Simulation summary

When gaseous Zr(C12H17)(C7H7) (C12H17 has SMILES C=C[CH-]C1=CCC2CC1C2(C)C, C7H7 has SMILES C1=CC=C[CH-]C=C1) (from the crystal with space group P212121, 4 formula units per primitive cell, an ordered model of a disordered crystal) is calculated with rev-vdW-DF2, the electric dipole moment is 2.37 D and the mean bond length ⟨d(Zr–C)⟩ is 2.434 Å.

When the Mn + Zr system (two neutral atoms in free space) (positive sign corresponds to δ+ on Zr, lowest electronic state obtained) is calculated with scalar-relativistic r2SCAN, the electric dipole moment μ(r = 0.25 Å) is 5.28 D, the electric dipole moment μ(r = 0.3 Å) is 2.66 D, the electric dipole moment μ(r = 0.35 Å) is 2.49 D, the electric dipole moment μ(r = 0.4 Å) is 1.90 D, the electric dipole moment μ(r = 0.45 Å) is 0.30 D and the electric dipole moment μ(r = 0.5 Å) is -1.05 D.

When gaseous IrH(EtCp)(CH3) is calculated with ωB97X-D3(BJ), the electric dipole moment is 3.12 D.

We ran PBE0-D3(BJ) on gaseous Be(OEt)2 and found that its molecular dipole moment is 1.31 D, its E(HOMO) is -7.69 eV, its calculated HOMO/LUMO gap, ΔE_H-L is 7.41 eV, its E_ZPVE is 375.2 kJ mol⁻¹, its standard molar entropy S°_m(298 K) is 404 J/(mol K) and its harmonic ν̃ of the most intense IR band is 1595 cm^-1.